We ran HSE06 on AgMnSc₂C (P4/mmm) and found that its formation energy is -0.39 eV/atom. When La₃Ca₃AsP₂S₃ (Cm) is calculated with PET-MAD-S 1.6 (machine-learned potential), the volume is 26.2 Å³/atom. When SnCu₅ (F-43m) is calculated with r2SCAN, the density of states within about 0.2 eV of the Fermi level is 0.399 states/eV per atom, the Drude plasma energy (mean over directions) is 6.965 eV and the resistivity times mean free path, ρλ (mean over directions) is 8.691 10⁻¹⁶ Ω m². When AlZn₂PdBa (Imm2) (at 2 gigapascals) is calculated with r2SCAN, the lowest optical phonon at the zone centre (negative if imaginary) is 43.67 cm⁻¹. We ran TASK on Be₂LiNaAs₂ (P-3m1) (cell parameters taken from NaLiBe₂P₂) and found that its calculated band gap is 2.13 eV. We ran SCAN on Ni₃Ru₃Ge₂Si (P-62m) (remark: doubtful: it includes the strain energy of another functional's geometry) and found that its formation energy is -0.37 eV/atom. We ran mBEEF on NbPdAl (P63/mmc) (on the lattice of NbPdGa) and found that its calculated band gap is 0.00 eV. When Ga₂In₂STe₃ (P3m1) (+3% (0001) biaxial strain, out-of-plane dimension fixed) is calculated with rVV10, the lowest optical phonon at the zone centre (negative if imaginary) is 14.57 cm⁻¹. When tetradymite-type Bi₂Te₂Se (R-3m) (under uniaxial strain of +1.5% in the [1-100] direction) is calculated with r²SCAN+D3(BJ)-ATM, the energy relative to the unstrained cell is 1.295 meV/atom and the uniaxial stress, positive in tension is 0.850 GPa. When Ga₂Zr₃Hf (Fmm2) is calculated with LDA, the calculated band gap is 0.00 eV. When Ir₂Mo (Cmcm) is calculated with PBEsol, the volume is 14.3 Å³/atom. When Al₃Cu₂ (P-3m1) is calculated with PET-MAD-S 1.6 (machine-learned potential), the lowest optical phonon at the zone centre (negative if imaginary) is 127.2 cm⁻¹. We ran r2SCAN on RhPdFeGe (F-43m) and found that its lowest optical phonon at the zone centre (negative if imaginary) is 73.66 cm⁻¹. We ran r2SCAN on Al₂Au₂VNb (C2/m) and found that its density is 10.12 g/cm³, its mean distance to the nearest neighbour is 2.659 Å, its mean distance from Nb to its 14 nearest neighbours is 2.940 Å and its mean distance from V to its 14 nearest neighbours is 2.899 Å. We ran r2SCAN on ScAuAg (I4mm) (-1% uniaxial strain along [110]) and found that its calculated band gap is 0.00 eV. We ran MACE-MPA-0 (machine-learned potential) on NiSiP2 (C2) and found that its volume is 16.9 Å³/atom.